DFT results

When rhombohedral As1 Bi1 Te3 (space group R3m) is calculated with r2SCAN+D4, the volume is 32 Å³/atom.

When tetragonal Al8 Cu4 Np1 (space group I4/mmm) (+1.5% biaxial strain parallel to (001)) is calculated with DFT-PBEsol (remark: doubtful: the result may have an error that comes from the set-up or the analysis), the largest spin moment on one atom is 3.661 μB.

When rhombohedral Cr1 Fr1 S2 (space group R-3m) is calculated with DFT-PBEsol, the mean electron mass is 0.46 m_e.

When La2Pd4Al3Si (space group P-4m2) is calculated with LAK (remark: doubtful), the density of states within about 0.2 eV of the Fermi level is 0.562 states/eV per atom.